Simulation summary

Li3SmBi2 in P-3m1, (10-10) surface, 8.1 Å film by PBEsol+SOC -> WF 3.7 eV
ZrMnGe, (001) film, about 14 Å thick (on the ordered crystal's own axes), with Hf for the outermost Zr by HSEsol (remark: doubtful) -> WF 3.5 eV
Pb2SnSSe2 in P-3m1, trigonal, (11-20) facet, slab thickness = 6.3 Å by SG4 -> WF 3.9 eV
ScCo6Ge6 in P6/mmm, hexagonal, (10-11) facet, slab thickness = 11.3 Å by r2SCAN+rVV10 -> WF 5.0 eV
La2BiTe in I4_1/amd, tetragonal, (101) facet, slab thickness = 11.6 Å by HSE06 -> WF 3.2 eV
CaHg, (110) surface slab, film thickness ~10 Å by PBEsol -> WF 3.3 eV
IrCo4Ag3 in P3m1, (11-20) surface, 4.0 Å film by r2SCAN -> WF 4.3 eV
Cs2WBr6 in Fm-3m, cubic, (110) facet, slab thickness = 11.2 Å by r2SCAN -> WF 4.4 eV